Calculated properties

Crystal, Functional, Remark, "σ(ΔE_rxn) over sites for filling V_O from ½F2 (q = +2 → +1, EF = EC) [eV]"
F on O's site in amorphous InGaZnO4, HISS, a learned potential made the glass; not checked against measurements, 0.44